Simulation summary

IrSnS4 (P2/m) by rVV10 => atomic volume 20.2 Å³ per atom
monoclinic C2MgN2Se2 (P21/c), under an applied pressure of 1.5 GPa by r2SCAN+D3(BJ) (remark: doubtful) => m_e* 1.69 m_e